{"formula": "MgPdZn2", "sg": "I4/mmm, no. 139", "xc": "r2SCAN+rVV10", "majority-minus-minority spin polarisation of the current [%]": 0.00, "root-mean-square Fermi speed ⟨v_F²⟩^(1/2) [10⁵ m/s]": 11.50, "lowest plasma frequency ωp along any direction [eV]": 5.22, "ρλ [10⁻¹⁶ Ω m²]": 12.2, "product of bulk resistivity and mean free path along the most favourable axis [10⁻¹⁶ Ω m²]": 10.6, "resistivity × electron MFP, worst axis [10⁻¹⁶ Ω m²]": 17.4}
{"formula": "BeTe", "sg": "F-43m, no. 216", "xc": "HSE", "BTE-calculated κ_latt in the direction of easiest heat flow at 300 K (DFT-HSE06) [W/(m K)]": 87.15}